- CaAuSi<sub>3</sub> [I4mm, #107]: hybrid DFT (HSE06) calculated bandgap energy 0.0 eV